Simulation summary

We ran PBEsol on HSE06 geometries on substitutional Mg on the Si site paired with an O interstitial (Mg_Si–O_i) in 4H-silicon carbide (4H polytype, charge -1, spin 1/2, on the quasi-cubic site of Si, about Cs symmetry, nucleus: Si with 4 C at 1.85 to 1.89 Å, 4.46 Å from the atom with the most spin, mean of 2 alike) (remark: the isotropic part lacks core polarization) and found that its ²⁹Si a_iso is -13.2 MHz and its axial component b of the ²⁹Si hyperfine tensor (A∥ = a + 2b) is -1.61 MHz.